| crystal | symmetry | system | functional | distance from the Pt atom to its nearest neighbour, Se (charge -2) [Å] | displacement of the Pt atom from the lattice site (charge -2) [Å] |
|---|---|---|---|---|---|
| 2H-WSe₂ | P6₃/mmc, #194 | Pt dopant on a W site (Pt_W) | DD-RSH-CAM | 2.41 | 0.72 |